Computed values

Compound, Space group, System, Functional, Result
MoCr2 intermetallic, P63/mmc, "(10-10) surface, 4.1 Å thick film", r²SCAN, ⟨dNN⟩ 2.300 Å; extent of the slab's atomic coordinates along the surface normal 2.214 Å; smallest interatomic separation 2.234 Å
zirconium iodide (ZrI4), C2/c, "neutral V_Zr center, supercell of 40 atoms", r2SCAN+D3(BJ), average outward movement of the atoms coordinating the defect site -0.317 Å; maximum change in position of a host atom 2.454 Å